Simulation summary

r2SCAN gives In3Ti in I4/mmm, tetragonal a degree of current spin polarization (negative when minority-spin dominated) of 0.00 %, a min. plasma freq. over all directions of 3.71 eV, a maximum directional plasma frequency ωp,max of 4.11 eV, a bulk resistivity times mean free path, ρ0λ of 17.3 10⁻¹⁶ Ω m², a best-axis resistivity scaling figure of merit ρ0 × λ of 17.0 10⁻¹⁶ Ω m² and a ρλ along the worst axis of 17.9 10⁻¹⁶ Ω m².